According to r²SCAN+rVV10, SnO on WSe2 has a binding energy of 13.2 meV/Å², a spacing of 3.82 Å and an interface dipole of -0.0487 eV.

At the r²SCAN+rVV10 with HSE06 band edges level, ZrIr3(111) on a hexagonal MoS2(0001) substrate (remark: this method failed a lab check: a barrier's change between two metals on one substrate) shows an electron barrier of 0.474 eV and a hole barrier of 0.973 eV.

According to r2SCAN meta-GGA, Sr3PdBi2 (space group Pnma, No. 62) has a volume of 33.7 Å³/atom.

According to r²SCAN+rVV10, PdCoO2(0001) on a B4C(010) substrate (remark: this method failed a lab check: work of separation) has a work of separation of 4.87 J/m².

At the r2SCAN meta-GGA level, an a-InPO4/GaN gate stack (remark: a learned potential made the glass) shows an insulator density of 3.79 g/cm³ and an insulator's optical permittivity of 2.59.

According to HSE06 + spin-orbit coupling, the Al0.375Ga0.625As0.0625Sb0.9375/InAs0.6875Sb0.3125 heterojunction on a (001) InAs0.6875Sb0.3125 substrate (remark: a layer has next to no gap) has an electron barrier from the first layer into the second of -0.953 eV, a hole barrier from the first layer into the second of 0.190 eV and a calculated first layer's gap of 0.767 eV.

At the r2SCAN meta-GGA level, SrWN3 (space group P1, No. 1) shows a shear modulus of 60 GPa and a Young's modulus of 154 GPa.

According to r²SCAN+rVV10, InSb(100) on a BPO4(100) substrate has a work of separation of 0.202 J/m², a shortest distance across of 2.68 Å and an interface dipole of 0.530 eV.

According to r²SCAN+rVV10, Ta2B(101) on a TiSe2(0001) substrate has a work of separation of 2.07 J/m², a shortest distance across of 2.49 Å and a contact potential of -1.85 eV.

At the r²SCAN+rVV10 level, P63/mmc ZrNi3(10-10) on Fm-3m Cu(100), fit 3 shows a work of separation of 3.81 J/m², a shortest distance across of 2.36 Å and a contact potential of 0.345 eV.

According to r²SCAN+rVV10 with HSE06 band edges, I-42d ZnSiAs2(100) on P4/nmm CaHI(001) has a valence offset (film less substrate) of 1.26 eV and a conduction offset (film less substrate) of -0.958 eV.

At the HSE06 + spin-orbit coupling level, the ZnSe/Hg0.3125Mg0.6875S heterojunction on a (001) GaAs substrate shows an electron barrier from the first layer into the second of -0.477 eV, a hole barrier from the first layer into the second of 0.753 eV, a calculated first layer's gap of 2.32 eV and a calculated second layer's gap of 2.59 eV.

According to r²SCAN+rVV10 with HSE06 band edges, the CdZnTe2(100) [zincblende (110)]/FeSi(100) interface, fit 4 has a valence offset (film less substrate) of 0.0884 eV and a conduction offset (film less substrate) of 0.162 eV.

According to HSE06 with r²SCAN's spin-orbit shift, 1L-GaS/1L-Mo0.5W0.5Te2 has a calculated lower sheet's gap of 1.29 eV and a calculated upper sheet's gap of 3.30 eV.

According to r²SCAN+rVV10, Fm-3m PbS(110) on Pnma PrScO3(001) has a work of separation of 1.07 J/m², a shortest distance across of 2.29 Å and an interface dipole of 0.0642 eV.

At the r²SCAN+rVV10 with HSE06 band edges level, the PbF2(110)/CuGaTe2(110) interface shows a valence offset (film less substrate) of -3.21 eV and a conduction offset (film less substrate) of 1.02 eV.